Simulation summary

Formula & Symmetry & System & Functional & Result \\
\hline
TiAlAs$_{2}$ & P-4m2, #115 & - & DFT (PBE) & magnetization M 0.2 μ_B/atom \\
Nb$_{9}$Ni$_{4}$Ge & I4/mcm, #140 & - & DFT (PBE) & average volume per atom 16 Å³ per atom \\
CaZnSeTe & R3m & at 6 GPa & PET-MAD-S 1.6 (machine-learned potential) & average volume per atom 23 Å³ per atom \\
InVP2Br2 & P-6m2 & - & PBE+D3(BJ) & average volume per atom 23 Å³ per atom \\